Calculated properties

formula & symmetry & case & functional & calculated bandgap energy [eV] \\
\hline
MgTiIrAl & F$\bar{4}$3m, #216 & biaxially strained by +0.8% in the (001) plane & PBEsol+DMFT & 0.87 \\
Ba$_2$AgAuP$_2$ & P$\bar{6}$m2, #187 & keeping the Ba$_2$AgAuAs$_2$ lattice & DFT-PBEsol & 0.00 \\
Zr$_3$S$_2$Se$_4$ & P$\bar{3}$m1, #164 & biaxially strained by -1% in the (0001) plane & HSE06+D3(BJ) & 0.53 \\
Ca$_2$AuCu & P4/mmm, #123 & - & HISS+SOC & 0.00 \\